Q: What does mTASK give for TiCo2Ge [Fm-3m] (+2% biaxial strain in the (110) plane) (remark: doubtful)?
A: The electronic DOS in a window of about ±0.2 eV centered on the Fermi energy is 0.168 states/eV per atom, the avg. Fermi velocity vF is 4.925 10⁵ m/s, the spin polarisation of the electronic states near the Fermi level is 99.42 % and the maximum site-projected spin moment is 1.366 μB.

Task: estimate the GGA-PBEsol result for Mg4SSe3 [Pm-3m] (+1.6% uniaxial strain along [110]) (remark: without LO-TO splitting).
Answer: highest Γ-point phonon frequency 248 cm⁻¹

Task: estimate the HSE06 result for HfPdCuSi2 [I-4m2] (remark: without LO-TO splitting).
Answer: highest Γ-point phonon frequency 545 cm⁻¹

Q: What does r²SCAN give for RhPt [R-3m]?
A: The atomic volume is 14.5 Å^3/atom.

Q: What does r²SCAN give for Ag2CuSbSe4 [I-42m]?
A: The atomic volume is 25.8 Å^3/atom.

Task: estimate the BEEF-vdW result for ScTlTe2 [R-3m].
Answer: atomic volume 33.2 Å^3/atom

Task: estimate the HSE06 result for Cu3VS4 [P-43m] (remark: doubtful).
Answer: calculated lowest direct band-gap energy E_dir 1.086 eV

Task: estimate the r²SCAN result for SnHfO3 [R3m] (-4.5% biaxial strain in the (0001) plane, other dimensions held).
Answer: lowest optical-branch frequency at the BZ center (negative for an imaginary mode) 141.3 cm⁻¹, ε∞ (isotropic average) 5.495, n_avg (long-wavelength limit, mean over directions) 2.344 and extraordinary minus ordinary refractive index -0.076

Q: What does DSH give for O1-NiO2 [P-3m1] (+1.5% uniaxial strain along [1-100])?
A: The calculated band gap Eg is 2.39 eV.

Q: What does SevenNet-l3i5 (machine-learned potential) give for CdMg2SeTe2 [C222] (on the lattice of CdMg2STe2) (remark: without LO-TO splitting)?
A: The highest Γ-point phonon frequency is 283 cm⁻¹.

Task: estimate the r²SCAN result for Cu3In2GaTe6 [Cm].
Answer: ΔEf -0.30 eV per atom

Task: estimate the vdW-DF3-opt1 result for BiInSb2S6 [Cm].
Answer: atomic volume 24.0 Å^3/atom

Task: estimate the r²SCAN result for Ba2ScSbO6 [Fm-3m].
Answer: static relative permittivity 20.1
When Ba2ScSbO6 (tetragonal) is measured, the static permittivity is 24.3 (at 1 MHz).

Task: estimate the SevenNet-0 (machine-learned potential) result for CsLi2BiBr6 [R-3] (+1% biaxial strain in the (10-10) plane).
Answer: atomic volume 39.0 Å^3/atom

Q: What does r2SCAN+D3(BJ) give for BaCu2O2 [I41/amd] (+4.5% shear strain between [001] and [100])?
A: The static relative permittivity is 14.4.

Q: What does PBEsol+U give for AgZn2GaO4 [I-42m] (remark: doubtful: the gap is so narrow that the bands may be crossed or inverted)?
A: The calculated band gap Eg is 0.05 eV.

Task: estimate the r²SCAN result for Ta2WV [P4/mmm].
Answer: intrinsic resistivity at 300 K 13.8 uOhm cm

Q: What does r²SCAN give for Ti3VC2As2 [P3m1]?
A: The mass density is 5.949 g/cm^3, the average distance from each atom to its closest neighbor is 2.246 angstrom, the lattice parameter along the a axis is 3.177 angstrom, the cell parameter along the c axis is 11.77 angstrom and the As-site bond distance averaged over the first neighbor shell is 2.789 angstrom.

Q: What does GGA-PBEsol give for Cd3Mg2STe4 [R3m]?
A: The reciprocal of the direction-averaged inverse hole effective mass is 0.233 mₑ, the VRH shear modulus G is 13.32 GPa, the VRH Young's modulus is 36.08 GPa, the elastic stiffness c11 is 62.51 GPa and the elastic stiffness c12 is 31.75 GPa.

Q: What does BEEF-vdW give for SrCdSi [P63/mmc] (on the lattice of SrZnSi)?
A: The electronic DOS in a window of about ±0.2 eV centered on the Fermi energy is 0.284 states/eV per atom.

Task: estimate the GGA-PBEsol result for TaNbGe3As [Cm].
Answer: lowest optical-branch frequency at the BZ center (negative for an imaginary mode) 88.74 cm⁻¹

Task: estimate the r²SCAN result for TaPdCu4 [F-43m].
Answer: intrinsic resistivity at 300 K 41.3 uOhm cm

Task: estimate the PET-OMAD-S (machine-learned potential) result for MoSi2-type Ti2Pd (-1.5% uniaxial strain along [100]) (remark: without LO-TO splitting).
Answer: highest Γ-point phonon frequency 312 cm⁻¹

Task: estimate the r2SCAN+SOC result for TiMoGe [I4/mmm] (remark: doubtful: it includes the strain energy of another functional's geometry).
Answer: ΔEf -0.46 eV per atom